First-principles data

We ran r²SCAN on the bound He–vacancy pair, with the vacancy on the C site, in titanium aluminum carbide Ti₂AlC (P6₃/mmc) (He in 3-fold Ti coordination) and found that its d_min(He-Ti) is 1.92 Å and its He offset from the closest perfect-lattice C position (a vacancy) is 1.68 Å.
When Heᵢ migration in titanium trialuminide (I4/mmm) (at the top of the highest barrier on the 3D diffusion pathway, 2 Ti and 4 Al neighboring He) is calculated with r²SCAN, the d_min(He-Ti) is 1.90 Å, the d_min(He-Al) is 2.06 Å, the He offset from the nearest ideal Al position is 1.78 Å and the He jump distance is 3.31 Å.